DFT results

Calculations on Sc4Be3Si5 (P-6m2) with r²SCAN yield a formation energy per atom of -0.62 eV per atom. Calculations on Ta₃Ge (Cmcm, no. 63) with GGA-PBEsol yield a magnetic moment of 0.00 Bohr magnetons per atom. Calculations on the CsB₂AsO₆(120) surface (Pna2₁, no. 33) with r²SCAN (remark: perhaps lowered by a distortion) yield a surface energy of 0.44 J/m2. Calculations on Fe₃Ti (Fm3̄m, no. 225) (double counting: fixed, bands: r2scan, kelvin: 600) with r2SCAN+DMFT at 600 K with a fixed double counting, paramagnetic, with an assumed rate for phonons yield an electrical resistivity at 600 K from dynamical mean-field theory of 101 micro-ohm cm and a paramagnetic-state thermoelectric power at 600 K from dynamical mean-field theory of 2 uV/K.